Formula	Space group	Case	Method	Remark	Result
HfSiO4	I41/amd	Si vacancy	PBE0	v_Si(0) can rearrange into a lower defect; v_Si can rearrange into a lower defect	metastable transition level above valence band (+1/0) 0.45 eV
monoclinic sodium orthothioborate	C2/c, no. 15	(001) surface, terminated by half a plane of Na, with BS$_{3}$ beneath	DFT (r2SCAN)	-	outer atoms move out from slab middle (Na) -0.78 Å
trigonal Sr$_{3}$MnSi$_{2}$O$_{8}$	P$\bar{3}$m1, no. 164	(01$\bar{1}$1) surface, terminated by half a plane of Sr, with O beneath, from the bulk band edges	r²SCAN+U	-	ionization potential 3.26 eV
Sn2H3CPO3Cl2	P-1	(01-1) surface, ending in SnH over Cl, from the bulk band edges	hybrid DFT (HSE06)	-	ionization potential 6.33 eV
gallium arsenide	-	complex of O replacing As and N replacing As	DFT (r2SCAN)	the host may rearrange around N_As–O_As(-1); the host may rearrange around O_As(-1)	binding energy (positive if they attract) (N_As(0) + O_As(-1) → N_As–O_As(-1)) 0.39 eV
monoclinic silicon diselenide	P2$_{1}$/c, no. 14	interstitial Si, in the growth that favours it most	r²SCAN+rVV10 with HSE06 band edges	-	formation energy with Fermi level in mid gap 2.28 eV
tetragonal titanium trialuminide	I4/mmm, no. 139	dilute W solute	DFT (r2SCAN)	it replaces Ti; with a chemical potential of -1.75 eV for the replaced atom	heat of solution from its element -0.90 eV
orthorhombic chromium phosphide	Pnma, no. 62	(101) surface, P-terminated, with CrP beneath	DFT (r2SCAN)	-	tensile surface stress averaged over directions 1.2 N/m